Computed values

crystal, system, theory, remark, base-10 logarithm of the ZPE-inclusive rate prefactor in s⁻¹ at 900 °C
a-As2Se3, "reaction Se-Se + H2O → Se-OH + H-Se of one molecule with one Se-Se bond, chosen typical bond 2.31 Å, attacked Se 1×Se + 1×As, leaving Se 1×Se + 1×As at 103° to the bond", transition-state theory on r2SCAN+rVV10, not checked against measurements; a learned potential made the glass; other bonds change too; no tunnelling or back reaction, 13.2